Simulation summary

Compound & System & Theory & Remark & Hf-177 isotropic HFCC [MHz] & ¹⁷⁷Hf anisotropic hyperfine parameter b (A∥ = a + 2b) [MHz] \\
\hline
ferroelectric orthorhombic hafnium oxide & nearest-neighbor C(O)–H(i) pair, charge 0, spin 1/2, on the O site with 3 Hf at a mean 2.10 Å, about C1 symmetry, nucleus: Hf with 6 O at 2.05 to 2.27 Å and 1 C at 2.27 Å, 2.27 Å from the atom with the most spin & r2SCAN on HSE06 geometries & this charge is never the stable one; the electron may be partly the host's own; the isotropic part lacks core polarization & 66.7 & 7.25 \\